Calculated properties

r2SCAN meta-GGA run on Si2CN4 (space group Aea2, orthorhombic), Si-site Mo (Mo(Si)) (remark: the spin is unsure) finished: Mo site-projected magnetic moment inside the PAW augmentation sphere, defect charge 0 = 1.58 μB, Mo site-projected magnetic moment inside the PAW augmentation sphere, defect charge -1 = 2.43 μB, Mo site-projected magnetic moment inside the PAW augmentation sphere, defect charge -3 = 0.84 μB
RPBE on r²SCAN geometries run on WSi2 (space group I4/mmm), dissolved Ge, rich limits set by the pure elements or spontaneous vacancies, ignoring other compounds (remark: the same calculation in r2SCAN missed its lab check; may not be converged with the cell's size; this route is in doubt) finished: activation energy for Si-vacancy-mediated diffusion at equilibrium under W-rich conditions, referenced to the most stable site = 1.89 eV, Q (V_Si mechanism, equilibrium, Si-rich, from the most stable site) = 2.35 eV
PBE0-D3(BJ)/SMD//B3LYP-D4 run on reaction HBr + Al(OH)2(NH2)(H2O) → NH3 + AlBr(OH)2(H2O) in aqueous solution, undissociated molecules at 1 mol/L in pure water, no explicit solvent (remark: checked against only a few measurements) finished: ΔrG(25 °C) = -12.8 kJ mol⁻¹
ωB97M-V/SMD//B3LYP-D4 run on Si-Si bond of the SiGe cluster model SiF3-Si(GeH3)3 undergoing oxidation by HO2⁻ in aqueous solution, 3 further explicit waters, etchant at 1 mol/L, an alternative to the lowest path found, multistep oxidation (remark: this method missed its lab check; rough, as a constrained structure stands in for a saddle) finished: ΔG‡ at 25 °C (maximum rise in G from the reactants or any prior minimum) = 60.8 kJ mol⁻¹
rev-vdW-DF2 run on bare Al(111), ordered monolayer of the alkyne C12H5F17 (R-C≡CH → RCC* + ½ H2, R = 1H,1H,2H,2H-perfluorodecyl), 2.42 molecules per nm², 1 per cell (remark: not checked against measurements) finished: work function of the unfunctionalized surface = 4.27 eV
harmonic transition-state theory on rev-vdW-DF2 run on H2O2(ad) → 2 OH(ad) on Rh(111) (PF3 precoverage: 3.0 nm⁻²), 1.01 nm² cell (remark: this method missed its lab check on clean surfaces' barriers) finished: log10 of the forward rate constant in s⁻¹ at 200 °C = 11.4, log10 of the forward rate constant in s⁻¹ at 300 °C = 11.6, log10 of the forward rate constant in s⁻¹ at 400 °C = 11.7, log10 of the site-normalized backward rate constant in s⁻¹ at unit coverages, 300 °C = -12.2
optB86b-vdW run on bilayer of GaSe-type GaInS2 (S-Ga-In-S from the bottom) in AbbA CbbC stacking, sites lettered from the bottom, anions in capitals (remark: not checked against measurements) finished: energy difference from the AbbA BaaB stacking = -1.21 meV per unit cell, van der Waals gap (distance between facing atomic planes) = 3.006 Å, electrostatic potential difference (vacuum above minus vacuum below) = -680.0 mV, interlayer shear frequency ωS in the rigid-layer model = 15.8 1/cm, layer-breathing phonon frequency with the layers treated as rigid = 26.9 1/cm
r2SCAN meta-GGA run on Ta2N (space group P-31m), Mo migration by the interstitial mechanism finished: Bader charge on Mo in the most stable configuration = -0.88 e
PW6B95-D3(BJ)//ωB97X-D3(BJ) run on gas-phase protolytic ligand exchange between NbBr5 and (CH3)2NNH2 forming Nb(CH3N(CH3)NH)Br4 and HBr (remark: the same calculation in ωB97M-V missed its lab check on activation energies) finished: enthalpy of activation at 298 K (singlet pathway, from separated reactants) = -16.5 kJ mol⁻¹
PBEsol on r²SCAN geometries run on tungsten carbide (W2C) (space group P-31m, trigonal), Rh diffusing by the vacancy mechanism, on W's site, paired with a vacancy of W (remark: not checked against measurements) finished: Eb(solute–vacancy), with Eb > 0 for attraction = 0.39 eV
DD-PBE0 on HSE06 geometries run on wurtzite GaN (space group P6_3mc, hexagonal), Fe–Ge complex (Fe(Ga)–Ge(Ga)), charge 0, spin 2, about C1 symmetry, nucleus: Ga with 4 N at 1.91 to 1.96 Å, 3.19 Å from the atom with the most spin finished: e²qQ/h for ⁶⁹Ga = -10.2 MHz, net spin within the atom's Voronoi cell = 0.006 electrons
LAK on r²SCAN geometries run on amorphous Ga-Zn oxide (Ga:Zn = 1:5), Zn atom (bonded to 5 O; to 4 O without the defect; 3.83 Å from the defect) at an O vacancy (charge +2; the missing O was bonded to 4 Zn; nearest metals Zn at 1.6 Å, Zn at 1.9 Å, Zn at 2.2 Å, Zn at 2.5 Å and Zn at 3.1 Å) (remark: such values missed their lab check; a learned potential made the glass; includes a lasting rearrangement of the glass; the sign means little, as η is near 1) finished: zinc-67 quadrupolar coupling C_Q = -16.7 MHz
r2SCAN meta-GGA run on α-quartz SiO2, Ge–O complex (Ge(Si)–O(i)), in its lowest form at each charge (remark: not checked against measurements) finished: relaxation volume in charge state -2 with the Fermi level at the valence band maximum = 35.1 Å³, defect relaxation volume in charge state -2 at EF = E_CBM = 5.3 Å³, ∂E^f/∂ε_biax, (001) plane, tensile ε > 0, q = -2, EF = VBM = -211 meV/%, strain sensitivity of the defect formation energy under [100] uniaxial tensile stress, signed minimum over orientations (q = -2, Fermi level at VBM) = -115 meV/%, formation energy change per unit tensile strain under [100] uniaxial stress, highest value over orientations, q = -2, EF at the valence band maximum = -73 meV/%
r2SCAN meta-GGA run on non-crystalline In–Ga–Zn oxide with [In]:[Ga]:[Zn] = 2:3:1, Zn atom (bonded to 4 O; 2.49 Å from the defect) at an O vacancy holding one H (charge -1; as H on metal; the missing O was bonded to 1 In, 2 Ga and 1 Zn; nearest metals Ga at 1.6 Å, Ga at 1.8 Å, Zn at 2.5 Å, In at 2.8 Å and Ga at 3.3 Å) (remark: such values missed their lab check; a learned potential made the glass; metals trap two of the electrons, and in HSE06 such forms are almost never as stable as charge +1) finished: zinc-67 quadrupolar coupling C_Q = 37.1 MHz, EFG asymmetry parameter η = 0.17
r²SCAN+rVV10 run on amorphous phase of HfSiO4, reaction Si-O + H2S → Si-SH + H-O of one molecule with one Si-O bond, at one 1.62 Å bond picked as typical, with the attacked Si bonded to 4 O, and the leaving O to 2 Si at an angle of 138° to the bond (remark: barely checked against measurements; a learned potential made the glass; probably about 0.2 eV too low, to judge by coupled cluster on molecules; the search is unsure in glasses with a metal) finished: energy of the activated complex relative to the free gas and the bare glass = 2.50 eV, transition-state energy above the molecule's lowest state beside the bond = 2.51 eV
binary-encounter-Bethe (BEB) theory on G0W0 levels//ωB97X-D3(BJ) run on gaseous IrS2, name: iridium disulfide (remark: not checked against measurements; spin-contaminated) finished: total electron-impact ionization cross section at 10 eV = 0.288 Å², total electron-impact ionization cross section at 12 eV = 1.38 Å², total electron-impact ionization cross section at 15 eV = 3.69 Å², total electron-impact ionization cross section at 20 eV = 7.02 Å², total electron-impact ionization cross section at 30 eV = 11.1 Å², total electron-impact ionization cross section at 50 eV = 13.8 Å²
rev-vdW-DF2 run on (2×1)-reconstructed Si(100) surface with each dimer capped by one NH2 and one H and all NH2 on the same side of the row, band of the Hf-N stretch of NH bonded to Hf and Si (one mode per cell) at the reacting site after the step N-H* + Hf(NEtMe)4 → N-Hf(NEtMe)3* + HNEtMe, 1.2 nm² cell (remark: not checked against measurements; the product may have lower forms) finished: IR band intensity per simulation cell (electric field along the surface normal) = 3.0 km/mol
ωB97M-V/SMD//B3LYP-D4 run on silicon nitride Si-N scission by HF2⁻ with NH4⁺ (aqueous, cluster model Si(NH2)(OH)2-NH2), 3 further explicit waters, etchant at 1 mol/L, its parts already together, associative path (remark: this method missed its lab check; the change with temperature is unreliable; ωB97M-V's Si-N barriers are far below those from measured etch rates) finished: ΔG‡ at 80 °C (maximum rise in G from the reactants or any prior minimum) = 36.1 kJ mol⁻¹, log₁₀(k_TST/s⁻¹) per bond (80 °C, [preassociated etchant] = 1 M) = 7.5
HSE06 on r²SCAN geometries run on non-crystalline In–Ga–Zn oxide with [In]:[Ga]:[Zn] = 2:1:2, O atom (bonded to 2 Ga and 1 Zn at 1.84 to 1.93 Å), defect-free, quenched sample 6 (remark: such values missed their lab check; a learned potential made the glass) finished: C_Q (e²qQ/h) of ¹⁷O = 4.90 MHz
ωB97X-D3(BJ) run on gas-phase abstraction SiH(N(CH3)2)3 + Br → SiH(N(CH2)(CH3))(N(CH3)2)2 + HBr finished: r(C–H) of the reacting bond in the first reactant = 1.10 Å, Mayer bond order (MBO) of the reactive C–H bond in the first reactant = 0.95, q_Hirshfeld(C) at the reaction site in the first reactant = -0.06 e
RPBE on rescaled rev-vdW-DF2 geometries run on inward diffusion of N at the ferromagnetic Ni(111) surface, 2.1 N atoms/nm², from its most stable site up to 2.15 Å deep to that 2.15 to 4.3 Å deep (remark: the same calculation in rev-vdW-DF2 missed its lab check) finished: overall electronic energy barrier (w/o ZPVE) = 1.83 eV
HSE06 hybrid DFT run on HfO2 (space group Pca21), Sc on Hf's site next to Zr on Hf's site, charge 0, spin 1/2, about C1 symmetry, nucleus: O with 1 Sc at 2.16 Å and 2 Hf at 2.24 to 2.25 Å, with the most spin (remark: the electron may be partly the host's own) finished: ¹⁷O isotropic hyperfine coupling constant = -47.4 MHz, anisotropic part b of the ¹⁷O hyperfine interaction (A∥ = a_iso + 2b) = -123 MHz, ¹⁷O NQCC = -14.0 MHz, EFG asymmetry parameter η = 0.06, net spin within the atom's Voronoi cell = 0.823 electrons, s-orbital spin population in the atom's PAW sphere = 0.012 electrons
DFT (PBEsol) run on Ru at the coincidence interface of Rh(111) with Si-terminated 3C-SiC(111), one solute atom per 0.75 nm², matched at 4:3 surface cells, rotated by 30°, SiC strained by 0.7% and 0.7% (remark: the same calculation in r2SCAN missed its lab check; an idealized interface, with no sites tried inside the SiC; the conductor would break within itself first) finished: Rice-Wang strengthening energy per solute atom (positive = strengthening, negative = embrittling), solute remaining on the Rh surface = -0.11 eV
DFT (PBEsol) run on perovskite BaZrO3 with 2 substitutional N_O and 1 V_O in 8 formula units, lowest arrangement found, stress-free, space group Pm (remark: not checked against measurements; its symmetry isn't settled; a negative frequency is imaginary) finished: lowest non-acoustic phonon frequency at the gamma point (39-atom cell, LO-TO splitting omitted) = -23 1/cm, max. optical phonon freq. at Γ (39-atom cell, no NAC) = 928 1/cm